Calculated properties

Pd4NiIn5 (P4/mmm), (110) surface, 6.8 Å film
functional: PBEsol
work function φ: 4.51 eV